Within r2SCAN, barium tritelluride (P-42_1m) is found to have a volume of 36.2 Å³ per atom.

Within r2SCAN, O4 Pt1 Ti1 (I4_1md) is found to have a formation energy of -1.96 eV per atom.

As2 Be2 Bi1 Ge2 P1 (C2) was studied in r2SCAN+D3(BJ), where its volume equals 20.6 Å³ per atom.

Within SevenNet-0 (machine-learned potential), Rh1 Si1 Sr1 (P4/nmm) (remark: doubtful: it relaxed to a cell whose proportions differ from the given one's by over 8%) is found to have a shear modulus (Hill average) of 20.46 GPa, a Young's modulus (Hill average) of 52.46 GPa, an elastic constant C11 of 100.3 GPa, an elastic constant C12 of 48.80 GPa, an elastic constant C13 of 28.36 GPa and an elastic constant C33 of 31.29 GPa.

Cd2 Hg1 S2 Te1 (Imm2) was studied in HSE06, where its lattice constant a equals 4.332 Å, its lattice constant b equals 12.98 Å, its lattice constant c equals 6.094 Å, its density equals 5.983 g/cm³ and its mean distance to the nearest neighbour equals 2.599 Å.

Within BEEF-vdW, beta-moly disilicide (-2.4% equibiaxial strain in (10-10)) is found to have an energy relative to the unstrained cell of 25.61 meV/atom and a mean in-plane stress, positive in tension of -12.91 GPa.

ZnCuAl (Ama2) was studied in PET-MAD-S 1.6 (machine-learned potential) (remark: doubtful: it relaxed to a cell whose proportions differ from the given one's by over 8%; without LO-TO splitting), where its highest zone-center phonon frequency equals 324 cm⁻¹.

Within HSE06, Al1 As4 B3 (R3m) is found to have a computed band gap of 0.77 eV.

K2SnH6 (Fm-3m) was studied in MACE-MPA-0 (machine-learned potential), where its formation energy equals -0.03 eV per atom.

Within PBEsol, ordered BeZnTe0.5Se1.5 (Pm) is found to have a mean electronic relative permittivity of 7.147 and a long-wavelength refractive index (mean over directions) of 2.673.

CrGeF6 (R-3) was studied in HISS, where its mean electron effective mass equals 0.60 electron masses.

ZrAuAl2 (P4/mmm) was studied in PET-OMAD-S (machine-learned potential), where its formation energy equals -0.59 eV per atom.